| Compound | Case | Functional | Remark | Quadrupole coupling C_Q of ¹⁷O [MHz] |
|---|---|---|---|---|
| amorphous In-Zn oxide (In:Zn = 5:1) | O atom (bonded to 3 In; 3.71 Å from the defect) at an O vacancy (charge +2; the missing O was bonded to 3 In and 1 Zn; nearest metals Zn at 2.5 Å, In at 2.6 Å, In at 2.7 Å, In at 2.7 Å and In at 3.0 Å) | HSE06 on r²SCAN geometries | such values missed their lab check; a learned potential made the glass | 6.46 |